DFT results

At the PBE level, HfTiPt2S8 (C2/m) (remark: doubtful: the gap is so narrow that the bands may be inverted) shows an electron effective mass of 0.45 m0.

According to r2SCAN, cubic ZrO2 (Fm-3m) has an electron effective mass of 0.83 m0.